TaMoSe2Te2 (P-6m2) was studied in rev-vdW-DF2 (remark: doubtful), where its mean density of states in a window of roughly ±0.4 eV centred on EF equals 0.523 states/eV per atom.
Within DFT-PBEsol, a (10-10) film of PdCrSb2 (about 7 Å thick, with As for the outermost Sb) is found to have a net magnetic moment μ of 0.7 μB per atom.
Within GLLB-SC, a two-dimensional crystal of PbTiCl6 (R3) (2 ML) (remark: doubtful: the cells may differ in a second way, such as a distortion that only some of them made, so their differences needn't come from the stated change) is found to have a calculated band-gap energy of 3.3 eV.
The (010) surface of WMoSi4 (Cmmm) (15.8 Å film) was studied in DFT-PBE, where its mean density of states in a window of roughly ±0.2 eV centred on EF equals 0.321 states/eV per atom.
Within DFT (LDA), 4H-SnS2 (P63mc) is found to have a calculated direct band gap of 1.245 eV. Experimentally, SnS2 (CdI2 type, P-3m1) has a smallest direct gap of 2.88 eV (single crystal, forbidden direct transitions, optical absorption).
Within DFT-PBEsol, LiY3S3TeSe (P-6) (remark: doubtful) is found to have an electron band mass of 0.57 m_0.
Within vdW-DF-cx, the diamond cubic Si (001) surface (Fd-3m) (10.9-Å-thick slab passivated with hydrogen) is found to have an E_vac − E_CBM of 3.9 eV.
Within DFT-PBE, the (001) surface of SrMgO2 (Pnma) (17.1 Å film) is found to have a specific surface energy of 1.0 J/m^2.